Sr$_{2}$AuAl$_{7}$ in P4mm, No. 99, Ga atom occupying an Al lattice site (Ga$_\text{Al}$) (site 1 of 5), site fraction 1/28 / SCAN+rVV10 / density of states within about 0.4 eV of the Fermi level: 0.281 states/eV per atom
BaCu2GaS4 in I-42m, neutral C interstitial, 32-atom cell / HISS / density of states within about 0.4 eV of the Fermi level: 0.229 states/eV per atom
PdNiIn4 in Fmmm, neutral Ni interstitial, 24-atom cell / DFT (PBEsol) / density of states within about 0.4 eV of the Fermi level: 0.448 states/eV per atom
Hf2NbC3 in P-3m1, neutral C vacancy (next to 3 Hf and 3 Nb), 24-atom cell / DFT (LDA) / density of states within about 0.4 eV of the Fermi level: 0.272 states/eV per atom
Ba$_{2}$Au$_{3}$Si in Pmm2, No. 25, Ga atom occupying an Au lattice site (Ga$_\text{Au}$) (next to 2 Si), site fraction 1/12 / DFT (PBEsol) / density of states within about 0.4 eV of the Fermi level: 0.534 states/eV per atom
Nb$_{3}$VRh$_{4}$In$_{2}$ in Amm2, No. 38 / DFT (r2SCAN) (remark: doubtful: the average over energy may be far from the value at the Fermi level itself, and can even change the other way) / density of states within about 0.4 eV of the Fermi level: 0.788 states/eV per atom
Pd$_{3}$NiSe$_{6}$ in R3, No. 146 / TM / density of states within about 0.4 eV of the Fermi level: 0.538 states/eV per atom
Ti5Sn3 in P63/mcm, Rh substituting for Ti (8-fold site), 1 in 20 / hybrid DFT (HSE06) / density of states within about 0.4 eV of the Fermi level: 0.534 states/eV per atom
MgMn$_{6}$P$_{4}$ in P$\bar{6}$m2, No. 187 / DFT (r2SCAN) / density of states within about 0.4 eV of the Fermi level: 0.422 states/eV per atom / spin polarisation near the Fermi level: -0.09 % / largest spin moment on one atom: 2.870 μB
hexagonal HfB$_{2}$, Re atom occupying a Hf lattice site (Re$_\text{Hf}$), site fraction 1/8 / DFT (PBEsol) / density of states within about 0.4 eV of the Fermi level: 0.186 states/eV per atom
In6AlGaAs6P2 in I4/mmm / DFT (r2SCAN) / density of states within about 0.4 eV of the Fermi level: 0.464 states/eV per atom / energy of mixing from In3GaAs3P and In3AlAs3P in the P4/mmm structure: 1.162 meV/atom
BaPd$_{3}$Ge in Imma, No. 74 / r2SCAN+SOC / density of states within about 0.4 eV of the Fermi level: 0.399 states/eV per atom
Co$_{2}$NiCuAl$_{4}$ in Pmm2, No. 25 / hybrid DFT (HSE06) / density of states within about 0.4 eV of the Fermi level: 0.207 states/eV per atom
ScTi$_{2}$Ru$_{3}$ in P4/mmm, No. 123, neutral Sc-site vacancy (V$_\text{Sc}$), supercell of 54 atoms / hybrid DFT (HSE06) (remark: doubtful) / density of states within about 0.4 eV of the Fermi level: 0.325 states/eV per atom
BaLaCuO$_{4}$ in I4mm, No. 107 / DFT (r2SCAN) / density of states within about 0.4 eV of the Fermi level: 0.259 states/eV per atom
TiIrRhGa in I$\bar{4}$m2, No. 119, W atom occupying a Ti lattice site (W$_\text{Ti}$), site fraction 1/8 / hybrid DFT (HSE06) / density of states within about 0.4 eV of the Fermi level: 0.246 states/eV per atom
CuMn2Ge2 in P2/c, Ga substituting for Ge (6-fold site), 1 in 12 / hybrid DFT (HSE06) / density of states within about 0.4 eV of the Fermi level: 0.308 states/eV per atom / spin polarisation near the Fermi level: -13.03 % / net spin moment of the cell: 33.05 μB / largest spin moment on one atom: 3.383 μB
ZnC in P$\bar{3}$m1, No. 164 / r2SCAN+D3(BJ) (remark: doubtful) / density of states within about 0.4 eV of the Fermi level: 0.177 states/eV per atom
C15 NbCo2 in Fd-3m, Sb substituting for Co, 25% Sb / hybrid DFT (HSE06) / density of states within about 0.4 eV of the Fermi level: 0.684 states/eV per atom
La9ScSn2 in P4/mmm, In substituting for Sn, 1 in 4 / AM05 / density of states within about 0.4 eV of the Fermi level: 1.361 states/eV per atom
AlZnAg2Te4 in I-4, No. 82, Ge_Al, 1 of 4 replaced / hybrid DFT (HSE06) / density of states within about 0.4 eV of the Fermi level: 0.437 states/eV per atom
Ba$_{3}$Mg$_{4}$Au$_{4}$ in Immm, No. 71, neutral Ba-site vacancy (V$_\text{Ba}$) (14-fold site), supercell of 33 atoms / DFT (r2SCAN) / density of states within about 0.4 eV of the Fermi level: 0.497 states/eV per atom
6R-TaSe$_{2}$, P atom occupying a Se lattice site (P$_\text{Se}$) (site 4 of 4), P doping level: 6.25% / DFT (r2SCAN) (remark: doubtful: the cells may differ in a second way, such as a distortion that only some of them made, so their differences needn't come from the stated change) / density of states within about 0.4 eV of the Fermi level: 0.493 states/eV per atom
Mg$_{3}$IrCu$_{2}$ in P$\bar{3}$m1, No. 164, Fe atom occupying a Cu lattice site (Fe$_\text{Cu}$) (site 3 of 3), site fraction 1/12 / hybrid DFT (HSE06) (remark: doubtful) / density of states within about 0.4 eV of the Fermi level: 0.294 states/eV per atom
Ge$_{3}$Se$_{2}$S in Amm2, No. 38 / r2SCAN+rVV10 / density of states within about 0.4 eV of the Fermi level: 0.085 states/eV per atom / energy of mixing from GeS and GeSe in the Amm2 structure: 7.596 meV/atom
SrAl$_{3}$Si in I4mm, No. 107, Sb atom occupying a Si lattice site (Sb$_\text{Si}$), site fraction 1/5 / DFT (PBEsol) / density of states within about 0.4 eV of the Fermi level: 0.433 states/eV per atom
Ti$_{5}$WZn$_{2}$ in I4/mmm, No. 139, Zr atom occupying a Ti lattice site (Zr$_\text{Ti}$) (next to 8 Ti, 2 W and 4 Zn), site fraction 1/20 / DFT (PBEsol) / density of states within about 0.4 eV of the Fermi level: 1.269 states/eV per atom
Ca$_{3}$Pt$_{3}$Ni$_{2}$PdGe$_{6}$ in F222, No. 22 / DFT (r2SCAN) / density of states within about 0.4 eV of the Fermi level: 0.514 states/eV per atom / energy of mixing from CaPtPdGe2 and CaPtNiGe2 in the I-4m2 structure: -7.55 meV/atom
YbRu$_{2}$Ge$_{2}$ in I4/mmm, No. 139, Fe atom occupying a Ru lattice site (Fe$_\text{Ru}$), site fraction 1/10 / PBEsol+SOC (remark: 4f moments left out) / density of states within about 0.4 eV of the Fermi level: 0.630 states/eV per atom / net spin moment of the cell: 1.666 μB / largest spin moment on one atom: 1.658 μB / largest orbital moment on one atom, in size: 0.049 μB
RuIr$_{2}$NiAl$_{4}$ in P4mm, No. 99 / DFT (LDA) / density of states within about 0.4 eV of the Fermi level: 0.275 states/eV per atom
BaRh$_{3}$Ge$_{2}$ in P6/mmm, No. 191 / vdW-DF3-opt1 / density of states within about 0.4 eV of the Fermi level: 0.364 states/eV per atom
Ba$_{4}$Pd$_{8}$As$_{4}$BiSb$_{3}$ in Amm2, No. 38 / MS-PBEl / density of states within about 0.4 eV of the Fermi level: 0.414 states/eV per atom